Calculated properties

Crystal & System & Theory & Remark & Result \\
\hline
Y migration along the Ti-terminated Rh(111)/TiN(111) coincidence interface & near-coincidence 16:13 cell, rotated through 13.9°, TiN layer under -0.4% and -0.4% in-plane strain & RPBE & the same calculation in r2SCAN missed its lab check; an idealized interface & migration barrier of the pair of substitutional Y and a vacancy on Rh sites (along [-101]) 1.71 eV; migration barrier of the pair of substitutional Y and a vacancy on Rh sites (along [1-21]) 1.71 eV \\
Y transport along the Σ11 (113)/[1$\bar{1}$0] symmetric tilt grain boundary in face-centred cubic Rh & - & RPBE & the same calculation in r2SCAN missed its lab check & migration barrier of the pair of substitutional Y and a vacancy on Rh sites (along [1-10]) 2.43 eV; migration barrier of the pair of substitutional Y and a vacancy on Rh sites (along [33-2]) 2.89 eV \\